CsMo2O8V, (10-10) film, approximately 15 Å thick by GGA-PBEsol -> electron affinity χ 4.26 eV
KO6ScTi2(001) surface in C2/c, film 8.8 angstroms in thickness by HISS -> calculated E_g 5.68 eV
AlCu4In3O8 in C2/m, neutral In vacancy (site 1 of 2), 32 atoms/cell by r²SCAN -> total spin magnetic moment of the cell 3 μB, largest atomic spin magnetic moment 0.352 μB
Ga2GeO5 in Pnnm, V substituting for Ge, 1 in 4 by r2SCAN+rVV10 -> total spin magnetic moment of the cell 1 μB
fluorite CeO2, C atom occupying an O lattice site, 3.85% C doping by GGA-PBEsol -> total spin magnetic moment of the cell 2 μB
Hf3S4SeTe in Cm, sheet, 2-layer stack by HSE06+D3 -> calculated minimum direct band gap 0.902 eV
thoreaulite (O6SnTa2) by GGA-PBEsol -> enthalpy of formation -2.58 eV per atom
Sr2Cu2ZnO2S2 in I4/mmm, (100) surface, 4.0 Å film by SevenNet-0 (machine-learned potential) -> specific surface energy 0.61 J m-2
HfO8TiZr2 in C2/m, F atom occupying an O lattice site (next to 1 Hf and 2 Zr), 1-in-24 replacement by HSE -> calculated maximum bandgap in the neighbourhood of the Fermi energy 2.566 eV, calculated energy separation between the highest filled and lowest empty states 1.636 eV, total spin magnetic moment of the cell 1 μB, largest atomic spin magnetic moment 0.767 μB
Ge2Hf6Pt in P31m, Ag atom occupying a Pt lattice site, 1-in-6 replacement by mBEEF (remark: doubtful: it includes the strain energy of another functional's geometry) -> substitution energy 2.97 eV
Cu7Ni3 in C2/m by MACE-MPA-0 (machine-learned potential) -> bulk modulus B_0 142 GPa
AuNiTaTi(110) surface in P4mm, film 4.5 angstroms in thickness by r²SCAN -> workfunction 4.36 eV